First-principles data

crystal; method; density of states N(E) averaged over approximately EF ± 0.4 eV [states/eV per atom]
MoSi2-type Ti2Zn; v2-sregTM; 0.836